rev-vdW-DF2 run on the reaction Ru(CO)2* → Ru(CO)* + CO* on Ru(0001) precovered with 11.8 O per nm², 1.02 nm² cell (remark: the barrier may be too high, as the path starts above the reactants' lowest state; the saddle has no imaginary mode on a rigid slab; the barrier may be too low, as DFT didn't follow the whole path) finished: Ru-C distance in the transition state (breaking bond) = 2.82 Å, net Bader charge on the adsorbate in the transition state = 0.49 e, zero-point correction to the forward barrier = -0.03 eV